First-principles data

With vdW-DF-C09, we obtain for Ag3CuCo2Sn2 (R-3m) a density of states within about 0.4 eV of the Fermi level of 0.623 states/eV per atom.
With r²SCAN, we obtain for Pd substituting for Cu in Co2AgCu (I4/mmm) (1 in 9) a density of states within about 0.4 eV of the Fermi level of 0.613 states/eV per atom, a spin polarisation near the Fermi level of -57.98 %, a net spin moment of the cell of 33.47 μB and a largest spin moment on one atom of 1.967 μB.
With HSE06, we obtain for NaBa3IrO6 (R-3c, #167) a density of states within about 0.4 eV of the Fermi level of 0.021 states/eV per atom, a spin polarisation near the Fermi level of -99.78 % and a largest spin moment on one atom of 1.051 μB.
Calculations on La3Cu4Zn7 (C2/m, #12) with v2-sregTM yield a density of states within about 0.4 eV of the Fermi level of 0.563 states/eV per atom.
Calculations on a neutral Mo vacancy (V(Mo)) in Hf2MoGa5 (I4/mmm, #139) (32-atom simulation cell) with r2SCAN+SOC yield a density of states within about 0.4 eV of the Fermi level of 0.418 states/eV per atom.
Calculations on UTcC2 (Pnma, #62) with r2SCAN+SOC yield a density of states within about 0.4 eV of the Fermi level of 1.124 states/eV per atom.
Calculations on Zn substituting for Ga in LaAu5Ga2Sn (P4/mmm) (1 in 8) with HSE12s yield a density of states within about 0.4 eV of the Fermi level of 0.342 states/eV per atom.
With WC, we obtain for neutral Zr on the Ga site (Zr(Ga)) in ZrRuCoGa (F-43m, #216) (32-atom simulation cell) a density of states within about 0.4 eV of the Fermi level of 0.407 states/eV per atom.
With optB86b-vdW, we obtain for Ti2MoPd (Fm-3m, #225) a density of states within about 0.4 eV of the Fermi level of 0.612 states/eV per atom.
Calculations on NbCuIn2 (P4/mmm, #123) with r²SCAN yield a density of states within about 0.4 eV of the Fermi level of 0.264 states/eV per atom.
With r2SCAN+rVV10, we obtain for Cr replacing vanadium (Cr(V)) (next to 4 Se and 2 Te) in Mo2V2Se7Te (Cm, #8) (1/4 substitution) a density of states within about 0.4 eV of the Fermi level of 0.196 states/eV per atom, a spin polarisation near the Fermi level of 45.29 %, a net spin moment of the cell of 5.003 μB and a largest spin moment on one atom of 2.636 μB.
With LDA, we obtain for Ti6CuZn (P4/mmm, #123) a density of states within about 0.4 eV of the Fermi level of 1.384 states/eV per atom.
Calculations on a neutral In vacancy (site 1 of 4) in In4Ga2P3Sb3 (P1) (36-atom cell) with LDA yield a density of states within about 0.4 eV of the Fermi level of 0.256 states/eV per atom.
With PBEsol, we obtain for a neutral Si vacancy (V(Si)) (site 1 of 2) in SnSi3C2Ge2 (Fmm2, #42) (32-atom simulation cell) a density of states within about 0.4 eV of the Fermi level of 0.272 states/eV per atom.
Calculations on neutral Se on the S site (Se(S)) in NbW3S2Se6 (Imm2, #44) (24-atom simulation cell) with rVV10 yield a density of states within about 0.4 eV of the Fermi level of 0.369 states/eV per atom.
Calculations on ZrNi2Si2 (I4/mmm, #139) with r²SCAN yield a density of states within about 0.4 eV of the Fermi level of 0.583 states/eV per atom.